Computed values

Calculations on Bi3 Sc4 Se1 [Cmmm] (1.5 GPa) with mBEEF yield an electronic density of states near the Fermi level (within about 0.2 eV) of 0.350 states/eV per atom.

Calculations on Pb6 S1 Se4 Te1 [P3m1] with HSE06 yield a calculated band gap of 0.85 eV.